Simulation summary

Ba2SiN2Cl2 [C2/m], on the lattice of Sr2SiN2Cl2 / PBE (remark: without LO-TO splitting) / highest phonon wavenumber at q = 0 (without LO–TO splitting): 1265 cm-1